Calculated properties

- LiAgH$_{2}$ in #31: PET-MAD-S 1.6+D3(BJ) (machine-learned potential) formation energy per atom -0.09 eV atom⁻¹
- AgGaTe$_{2}$ in #122: TASK calculated bandgap 1.19 eV [expt.: band gap = 1.32 eV (chalcopyrite, 300 K)]